Calculated properties

Calculations on a germanium disulfide (001)/barium trisulfide (101) junction with r²SCAN+rVV10 yield a work of separation of 0.28 J/m², a shortest distance across of 3.00 Å and an interface dipole of 0.04 eV.

With r²SCAN+rVV10, we obtain for lithium(110) on Mo-ended A15-structured trimolybdenum silicide (110) a work of separation of 2.34 J/m², a work of adhesion (at most twice the metal's surface energy) of 1.10 J/m², a contact angle of 0 degrees and a spacing of 1.58 Å.